As1 Y2 (space group P4/nmm); DFT (LDA); density of states N(E) averaged over approximately E_F ± 0.2 eV 0.747 states/eV per atom